DFT results

At the RPBE level, the (010) surface of Tl13Sb5O2 (P2/c) (remark: relaxed again to a b axis 20% longer than its try's) shows an adsorption energy of H by RPBE of 0.42 eV, an adsorption energy of OH by RPBE of 0.45 eV and an adsorption energy of H less that of OH by RPBE of -0.04 eV.